Compound	Symmetry	Functional	Result
C4H6O4	P21/c	HSE06	theoretical minimum vertical gap between the valence and conduction bands 7.03 eV; theoretical E<sub>g</sub> (with SOC) 7.03 eV
Ca3Ag4In4	Immm	r2SCAN	Ca 3d projected DOS at the Fermi level (states/eV per Ca atom) 0.45; Ag 4d projected DOS at the Fermi level (states/eV per Ag atom) 0.043; In 5s projected DOS at the Fermi level (states/eV per In atom) 0.071; In 5p projected DOS at the Fermi level (states/eV per In atom) 0.47
Rb<sub>5</sub>AgPoO<sub>2</sub>	P4/mmm, tetragonal	r2SCAN+rVV10	cell volume per atom 33.9 A^3/atom
SrEuAuSb (strontium europium gold antimonide)	F-43m, cubic	r2SCAN+rVV10	size of the spin moment per europium atom with spin-orbit interaction included 6.86 μB; net spin moment with SOC 6.97 μB per formula unit